According to DFT (r2SCAN), Rh1 Zn1 (C2/m) has a DOS at the Fermi level of 0.39 per eV per atom.
At the DFT (r2SCAN) level, Au4 Ge3 Si1 Sr2 (P4̄m2) shows a DOS at the Fermi level of 0.36 per eV per atom.
At the DFT (r2SCAN) level, B1 Mn2 Pt6 (Fm3̄m) shows a DOS at the Fermi level of 0.41 per eV per atom.
According to DFT (r2SCAN), La6NiGe2 (P-62m) has a DOS at the Fermi level of 1.12 per eV per atom.
According to DFT (r2SCAN), La2RuIn8 (P4/mmm) has a DOS at the Fermi level of 0.38 per eV per atom.
At the DFT (r2SCAN) level, Co2 Sc2 Ta1 (Immm) shows a DOS at the Fermi level of 0.61 per eV per atom.
At the DFT (r2SCAN) level, Fe1 Mo1 Rh14 (P4/mmm) shows a DOS at the Fermi level of 1.08 per eV per atom.
According to DFT (r2SCAN), Ba1 In2 Sn4 (Cmmm) has a DOS at the Fermi level of 0.40 per eV per atom.